First-principles data

We ran PET-OMat-S (machine-learned potential) on SrAsFeMnO6 in R3 and found that its volume is 12.3 Å³ per atom. We ran PET-MAD-S 1.6+D3(BJ) (machine-learned potential) on a two-dimensional structure of Bi2Sb4Te9 (biaxial strain ε∥ = +1%) and found that its energy relative to the unstrained cell is 1.251 meV/atom and its mean in-plane stress, positive in tension is 0.624 N/m. When SnMn2S4 in Cmmm is calculated with GGA-PBEsol, the largest spin moment on one atom is 4.066 μB. We ran r²SCAN on FeCa2Ge2O7 in P-421m and found that its largest spin moment on one atom is 3.590 μB.